Within r2SCAN, tetragonal Fe2PtAu in P4/mmm is found to have a mean atomic volume of 14.4 Å3/atom.